Simulation summary

Crystal; System; Functional; Remark; Result
bare molybdenum(110); "reaction C11H19O2* + H2 → Hthd + H* at a full inhibitor layer of 2,2,6,6-tetramethyl-3,5-heptanedione (enol) (bound by Hthd → C11H19O2* + ½ H2; 1.3 per nm²), at a gas pressure of 10 Pa, in a 1.54 nm² simulation cell"; transition-state theory on r²SCAN+rVV10; "this method missed its lab check on layers' densities and losses; a bond of the adsorbed molecule is much longer than in the gas; a higher saddle may lie on the way"; "Arrhenius activation energy of the reaction from the adsorbed state (250 °C) 1.07 eV; log10 of the prefactor of the reaction from the adsorbed state in s⁻¹ (250 °C) 12.3; log10 of the rate constant of the reaction from the adsorbed state in s⁻¹ (250 °C) 2.0"
amorphous WO3 with 4.1 OH per nm² (a model of tungsten's native oxide), carrying the product of O-H* + Ru(dmbd)(CO)3 → O-Ru(CO)3(dmbd·H)*; reaction Ru(CO)3(dmbd·H)* + H2 → RuH(CO)3(dmbd·H)* + H* (with that H on an atom that held the fragment), at a gas pressure of 10 Pa, in a 1.46 nm² simulation cell; transition-state theory on ωB97M-V//r²SCAN+rVV10; "not checked against measurements; an unconfirmed saddle; one patch of a glass that a learned potential made; with estimated vibrations"; log10 of the rate constant of the reaction from the adsorbed state in s⁻¹ (250 °C) 0.2
amorphous Al₂O₃ with 7.2×10¹⁴ OH/cm²; "bis(tert-butylimido)bis(dimethylamido)molybdenum adsorbed on a full inhibitor layer of acetic acid (bound by AcOH + OH* → C2H3O2* + H2O; 5.4 per nm²), less one molecule per cell,, surface cell area 1.11 nm²"; optB88-vdW//r²SCAN+rVV10; "not checked against measurements; crowded by its periodic images; one patch of a glass that a learned potential made; the reference layer relaxed to a lower form; the slab has a lower form"; molecular adsorption energy (negative if bound) -1.52 eV
hydroxylated m-ZrO₂(-111) surface (bridging OH density 4.5 nm⁻²) with the adsorbed O-MoOF₃* formed by O-H* + MoOF₄ → O-MoOF₃* + HF; reaction MoOF3* + H2 → MoHOF2* + HF, at a gas pressure of 10 Pa, in a 1.33 nm² simulation cell; transition-state theory on r²SCAN+rVV10; "not checked against measurements; the saddle may be that of another motion"; "log10 of the reverse rate constant in s⁻¹ (250 °C) 11.1; log10 of the reaction probability per collision (250 °C) -15.5"
amorphous HfO2 with 6.7 OH per nm²; reaction O-H* + Y(MeCp)3 → O-Y(MeCp)2* + MeCpH (Y(MeCp)3 = tris(methylcyclopentadienyl)yttrium), 1.19 nm² cell; optB88-vdW//r²SCAN+rVV10; "not checked against measurements; one patch of a glass that a learned potential made"; reaction energy (from the separated reactants to the separated products) -1.89 eV
Ru(0001) slab carrying a complete H adlayer in the fcc hollows; "reaction Hf(NMe2)4 → HfC8H24N4(H)* (in which its N bonds to the surface's H, with what it took from the surface in brackets; Hf(NMe2)4 = tetrakis(dimethylamido)hafnium), at a gas pressure of 10 Pa, in a 1.01 nm² simulation cell"; transition-state theory on r²SCAN+rVV10; "this method missed its lab check on sticking probabilities; another reaction may be faster"; "Arrhenius activation energy of the reaction from the adsorbed state (250 °C) 0.64 eV; log10 of the prefactor of the reaction from the adsorbed state in s⁻¹ (250 °C) 13.9; log10 of the rate constant of the reaction from the adsorbed state in s⁻¹ (250 °C) 7.7; log10 of the reverse rate constant in s⁻¹ (250 °C) 6.1; log10 of the forward rate per site in s⁻¹, ignoring the reverse reaction (250 °C) 1.9"
bare tungsten(110); "MoCl5 adsorbed on a full inhibitor layer of benzoic acid (bound by PhCOOH → C7H5O2* + ½ H2; 2.0 per nm²), less one molecule per cell,, at a gas pressure of 10 Pa, in a 1.48 nm² simulation cell"; transition-state theory on optB88-vdW//r²SCAN+rVV10; "not checked against measurements; with estimated vibrations"; log10 of the equilibrium fractional coverage by the intact molecule, ignoring reactions (400 °C) 0.0
amorphous SiO₂ with 4.1×10¹⁴ OH/cm²; "reaction O-H* + SiH2I2 → O-SiH2I* + HI at a full inhibitor layer of (dimethylamino)trimethylsilane (bound by SiMe3(NMe2) + H* → SiC3H9* + C2H7N; 2.8 per nm²), at a gas pressure of 10 Pa, in a 1.45 nm² simulation cell"; transition-state theory on optB88-vdW//r²SCAN+rVV10; "not checked against measurements; one patch of a glass that a learned potential made; the slab has a lower form; with estimated vibrations"; "log10 of the net rate per site in s⁻¹, ignoring competing reactions (250 °C) -11.4; log10 of the net rate per site in s⁻¹, ignoring competing reactions (400 °C) -9.1; log10 of the net rate per site in s⁻¹, ignoring competing reactions (550 °C) -7.6"
bare cubic TaN(100), distorted; reaction MoCl5 → MoCl4* + Cl*, 1.54 nm² cell; RPBE//r²SCAN+rVV10; "r2SCAN+rVV10 missed its lab check on barriers; from a constrained structure, not a true saddle; includes a rearrangement of the surface; its electronic state is in doubt; the ideal slab's distortion is peculiar to this cell"; activation barrier (from the adsorbed state) 1.04 eV
bare copper(111); "(ethylcyclopentadienyl)(pyrrolyl)ruthenium adsorbed on a full inhibitor layer of aniline (bound by aniline → C6H6N* + ½ H2; 5.4 per nm²), less one molecule per cell,, at a gas pressure of 10 Pa, in a 1.48 nm² simulation cell"; transition-state theory on r²SCAN+rVV10; "not checked against measurements; with estimated vibrations"; log10 of the equilibrium fractional coverage by the intact molecule, ignoring reactions (250 °C) -9.1
clean TiN(100) surface; reaction Rh(acac)3 → Rh(acac)2* + acac* (Rh(acac)3 = tris(acetylacetonato)rhodium), surface cell area 1.78 nm²; optB88-vdW//r²SCAN+rVV10; not checked against measurements; reaction energy (from the separated reactants to the adsorbed products) -3.69 eV
amorphous InGaZnO₄ with 6.9×10¹⁴ OH/cm²; RuO4 adsorbed, surface cell area 1.16 nm²; transition-state theory on r²SCAN+rVV10; "not checked against measurements; one patch of a glass that a learned potential made; the slab has a lower form"; "Arrhenius activation energy of molecular desorption (250 °C) 0.81 eV; log10 of the prefactor of molecular desorption in s⁻¹ (250 °C) 16.9; log10 of the rate constant of molecular desorption in s⁻¹ (150 °C) 7.2; log10 of the rate constant of molecular desorption in s⁻¹ (250 °C) 9.1; log10 of the rate constant of molecular desorption in s⁻¹ (350 °C) 10.3; log10 of the rate constant of molecular desorption in s⁻¹ (450 °C) 11.2"
amorphous MoO3 with 4.1 OH per nm² (a model of molybdenum's native oxide); "MoO2Cl2 adsorbed on a full inhibitor layer of ethanol (bound by EtOH + OH* → C2H5O* + H2O; 3.4 per nm²), 1.46 nm² cell"; r²SCAN+rVV10; one patch of a glass that a learned potential made; "shortest distance from the molecule's Mo to the surface's O 2.34 Å; height of the precursor's Mo above the undisturbed layer's top heavy atom -0.6 Å; net Bader charge of the adsorbed molecule -0.03 e"
β-Si3N4(0001) with 6.0 OH and 6.0 NH per nm², carrying the product of Mo(cht)(CO)3 → Mo(cht)(CO)2* + CO; reaction Mo(cht)(CO)2* + H2 → MoH(CO)2(cht·H)*, 1.50 nm² cell, gas at 10 Pa; transition-state theory on HSE06-D3(BJ)//r²SCAN+rVV10; "not checked against measurements; an approximate top, which may be no true saddle; the precursor's own reaction is doubtful; the product can fall back, so it assumes a further step that takes 1 s; the slab has a lower form; with estimated vibrations"; "log10 of the net rate per site in s⁻¹, ignoring competing reactions (150 °C) -21.7; log10 of the net rate per site in s⁻¹, ignoring competing reactions (250 °C) -19.7; log10 of the net rate per site in s⁻¹, ignoring competing reactions (350 °C) -18.3; log10 of the net rate per site in s⁻¹, ignoring competing reactions (450 °C) -17.4"
(0001)-oriented 4H-SiC whose topmost Si atoms each carry one chemisorbed H; reaction RuO4 → RuO3(H)* + O(H)* (in which its Ru-O bond parts, with what it took from the surface in brackets), at a gas pressure of 10 Pa, in a 0.98 nm² simulation cell; transition-state theory on r²SCAN+rVV10; "this method missed its lab check on sticking probabilities; a structure isn't fully relaxed; on the hexagonally stacked one of this polytype's two terraces"; "log10 of the net rate per site in s⁻¹, ignoring competing reactions (150 °C) -8.8; log10 of the net rate per site in s⁻¹, ignoring competing reactions (250 °C) -4.8; log10 of the net rate per site in s⁻¹, ignoring competing reactions (350 °C) -2.1; log10 of the net rate per site in s⁻¹, ignoring competing reactions (450 °C) -0.6"
Si(110), with one H on each top Si atom; methoxo(methyl)bis(methylcyclopentadienyl)hafnium adsorbed, 1.25 nm² cell; rev-vdW-DF2//r²SCAN+rVV10; not checked against measurements; molecular adsorption energy (negative if bound) -0.57 eV
hydroxylated rutile SnO₂(110) with terminal and bridging OH at 4.7 and 4.7 per nm² respectively; reaction O-H* + MoOCl4 → O-MoCl4(OH)*, surface cell area 1.29 nm²; optB88-vdW//r²SCAN+rVV10; "r2SCAN+rVV10 missed its lab check on barriers; other bonds change too; sensitive to the slab's thickness; the saddle may be that of another motion"; transition-state energy (relative to the separated reactants) -0.36 eV